DFT results

CHCHCHC(CH)CHC* → CCHCHC(CH)CHC* + H* on Rh(111) by rev-vdW-DF2 (remark: this method missed its lab check) -> activation barrier from the adsorbed reactant 0.44 eV
the reaction CH2CH(O)CHCH* → CH2CHO* + C2H2* on Mo(110) by rev-vdW-DF2 (remark: this method missed its lab check; the barrier may be too low, as DFT didn't follow the whole path) -> activation barrier from the adsorbed reactant 0.33 eV
SiH4(ads) → SiH3(ads) + H(ads) on hexagonal MoSi2(10-11) (Si termination) by optB88-vdW//rev-vdW-DF2 (remark: the same calculation in rev-vdW-DF2 missed its lab check; the saddle is mainly another motion than the bond's breaking) -> activation barrier from the adsorbed reactant 0.30 eV, energy of the transition state relative to the gas-phase reactant 0.01 eV
the reaction CH3CH2CH3* → CH3CH2CH2* + H* on Cu(111) by optB88-vdW//rev-vdW-DF2 (remark: the same calculation in rev-vdW-DF2 missed its lab check) -> activation barrier from the adsorbed reactant 1.58 eV, energy of the transition state relative to the gas-phase reactant 1.20 eV
the reaction CH3CH(CH2)CH3* → CH3C(CH2)CH3* + H* on Al-terminated RuAl(100) by r2SCAN+rVV10//rev-vdW-DF2 (remark: the same calculation in rev-vdW-DF2 missed its lab check) -> activation barrier from the adsorbed reactant 1.00 eV
reaction Al(C2H5)2(Cp)* → Al(C2H5)(Cp)* + C2H5* on Al/Co-terminated CoAl(110) by RPBE//rev-vdW-DF2 (remark: the program warned about an electronic state) -> activation barrier from the adsorbed reactant 0.02 eV, energy of the transition state relative to the gas-phase reactant -0.86 eV
cyclo[C(CH3)(SiCl2)CHCHCHCH]* → cyclo[C(CH3)(SiCl)CHCHCHCH]* + Cl* on Si-terminated PtSi(011) (b < a < c) by rev-vdW-DF2 (remark: this method missed its lab check) -> activation barrier from the adsorbed reactant 0.52 eV
the reaction Ni(cyclo[CCHCHCHCH])(CH2CHCH2)* → Ni(CH2CHCH2)* + cyclo[CCHCHCHCH]* on Ni-terminated δ-Ni2Si(100) (axes b < a < c) by r2SCAN+rVV10//rev-vdW-DF2 (remark: the same calculation in rev-vdW-DF2 missed its lab check) -> activation barrier from the adsorbed reactant 0.51 eV
the reaction Ni(acac)2* → Ni(CH3C(O)CC(CH3)O)(acac)* + H* on Al/Ni-terminated NiAl(110) precovered with 21.9 Ni per nm², 1.64 nm² cell, acac: acetylacetonate by optB88-vdW//rev-vdW-DF2 (remark: the same calculation in rev-vdW-DF2 missed its lab check on clean surfaces' barriers; the program warned about an electronic state; the surface itself rearranges) -> activation barrier from the adsorbed reactant 1.47 eV
the reaction AlH(CH3)2* → AlH(CH3)* + CH3* on Al-terminated θ-CuAl2(001) precovered with 2.2 acac per nm², 1.83 nm² cell, acac: acetylacetonate by optB88-vdW//rev-vdW-DF2 (remark: the same calculation in rev-vdW-DF2 missed its lab check on clean surfaces' barriers; the surface itself rearranges; the layer rearranges into a lower form than its reference; the layer has a lower arrangement that the search missed; counts from the reactant's rearranged layer) -> activation barrier from the adsorbed reactant 0.02 eV
the reaction CN* → C* + N* on Si-terminated Mo3Si(110) by rev-vdW-DF2 (remark: this method missed its lab check; the barrier may be too low, as DFT didn't follow the whole path) -> activation barrier from the adsorbed reactant 1.11 eV
the reaction Ru(cyclo[CH2CHCHCHCHCH])* → Ru* + cyclo[CH2CHCHCHCHCH]* on Ru(10-11) by RPBE//rev-vdW-DF2 (remark: the barrier may be too low, as DFT didn't follow the whole path) -> activation barrier from the adsorbed reactant 0.77 eV
*Ti(C6H6)2 → *Ti(C6H6) + *C6H6 on the Al-terminated (110) facet of Al3Ti by optB88-vdW//rev-vdW-DF2 (remark: the same calculation in rev-vdW-DF2 missed its lab check; DFT didn't follow the whole path) -> activation barrier from the adsorbed reactant 0.83 eV, energy of the transition state relative to the gas-phase reactant -0.05 eV
the reaction AlHF* → AlF* + H* on Al/Rh-terminated RhAl(110) by r2SCAN+rVV10//rev-vdW-DF2 (remark: the same calculation in rev-vdW-DF2 missed its lab check; a bond is so stretched that an adsorbate may be little more than its pieces) -> activation barrier from the adsorbed reactant 0.02 eV
*AlH2Cl → *AlHCl + *H on Al3Ta(110) (Al-terminated) by rev-vdW-DF2 (remark: this method missed its lab check; the top lies below the separated reactants or products) -> activation barrier from the adsorbed reactant 0.54 eV, energy of the transition state relative to the gas-phase reactant -1.57 eV
scission of RhF4* into RhF3* and F* on Si-terminated MnP-type RhSi(011) (cell axes ordered b < a < c) by r2SCAN+rVV10//rev-vdW-DF2 (remark: the same calculation in rev-vdW-DF2 missed its lab check; the saddle is mainly another motion than the bond's breaking; further bonds break past the saddle) -> activation barrier from the adsorbed reactant 0.11 eV
surface reaction N(CH3)2* → CH3NCH2* + H* on the Si-terminated IrSi(011) surface (axes b < a < c) by rev-vdW-DF2 (remark: this method missed its lab check) -> activation barrier from the adsorbed reactant 0.67 eV
NH2* → NH* + H* on W(110) by rev-vdW-DF2 (remark: this method missed its lab check) -> activation barrier from the adsorbed reactant 0.58 eV
reaction cyclo[CCHCHCHCH]* → CHCHCHCHC* on Ni/Si-terminated NiSi(010) (axes b < a < c) by rev-vdW-DF2 (remark: this method missed its lab check) -> activation barrier from the adsorbed reactant 1.40 eV
reaction MoCp2* → Mo(cyclo[CCHCHCHCH])(Cp)* + H* on Mo/N-terminated β-Mo2N(001) by RPBE//rev-vdW-DF2 -> activation barrier from the adsorbed reactant 0.51 eV
elementary step cyclo[CH(SiCl)CHCHCHCH]* → C5H5* + SiCl* on C49-TiSi2(021) (Si termination, cell axes a < c < b) by RPBE//rev-vdW-DF2 -> activation barrier from the adsorbed reactant 0.61 eV
*Ta(CH3) → *Ta(CH2) + *H on TaSi2(10-12) (Si-terminated) by r2SCAN+rVV10//rev-vdW-DF2 (remark: the same calculation in rev-vdW-DF2 missed its lab check; the barrier may be too low, as DFT didn't follow the whole path) -> activation barrier from the adsorbed reactant 1.16 eV
CH3N(C)CHCN(C)CH3* fragmentation step giving CH3N(C)CHC* + CH3NC* on an Co(0001) slab by optB88-vdW//rev-vdW-DF2 (remark: the same calculation in rev-vdW-DF2 missed its lab check) -> activation barrier from the adsorbed reactant 0.69 eV
the reaction CH2NH2* → CHNH2* + H* on Hf/N-terminated HfN(100) by r2SCAN+rVV10//rev-vdW-DF2 (remark: the same calculation in rev-vdW-DF2 missed its lab check; the program warned about an electronic state) -> activation barrier from the adsorbed reactant 1.68 eV
reaction Al(CH3CH(CH2)CH3)* → Al* + CH3CH(CH2)CH3* on Al/Sc-terminated Al3Sc(111) precovered with 13.8 Al per nm², 1.16 nm² cell by optB88-vdW//rev-vdW-DF2 (remark: the same calculation in rev-vdW-DF2 missed its lab check on clean surfaces' barriers) -> activation barrier from the adsorbed reactant 0.83 eV, reverse activation barrier from the separately adsorbed products 0.43 eV, energy of the transition state less that on the clean surface, both relative to the gas -0.10 eV
*Ni(CH2CHCH2)(CH2CHCH) → *Ni(CH2CHCH2) + *CH2CHCH on the Si-terminated (111) facet of NiSi2 by RPBE//rev-vdW-DF2 -> activation barrier from the adsorbed reactant 0.19 eV
the reaction ring-C6* → chain-C6* on Co/Si-terminated CoSi(100), chain-C6: a chain of bare carbon atoms, ring-C6: a ring of bare carbon atoms by rev-vdW-DF2 (remark: this method missed its lab check; the surface itself rearranges; the barrier may be too low, as DFT didn't follow the whole path) -> activation barrier from the adsorbed reactant 0.57 eV
*SiHCl2 → *SiCl2 + *H on NbSi2(10-12) (Si-terminated) by r2SCAN+rVV10//rev-vdW-DF2 (remark: the same calculation in rev-vdW-DF2 missed its lab check) -> activation barrier from the adsorbed reactant 0.41 eV
the reaction CCH2CH2CCCH2CHC* → CCH2CH2CCCHCHC* + H* on Ir(111) by rev-vdW-DF2 (remark: this method missed its lab check) -> activation barrier from the adsorbed reactant 1.09 eV
AlHI2* -> AlHI* + I* on γ-TiAl(110) with Al termination by optB88-vdW//rev-vdW-DF2 (remark: the same calculation in rev-vdW-DF2 missed its lab check) -> activation barrier from the adsorbed reactant 0.21 eV, energy of the transition state relative to the gas-phase reactant -2.04 eV
Ta(NH2)I4* → Ta(NH)I4* + H* on the N-terminated ε-TaN(10-11) surface by rev-vdW-DF2 (remark: this method missed its lab check; the barrier may be far too high, as the path may not begin at the reactant's lowest pose) -> activation barrier from the adsorbed reactant 1.05 eV
the reaction Ti(NH2)Cl* → Ti(HCl)(NH)* on N/Ti-terminated TiN(100) by optB88-vdW//rev-vdW-DF2 (remark: the same calculation in rev-vdW-DF2 missed its lab check) -> activation barrier from the adsorbed reactant 3.19 eV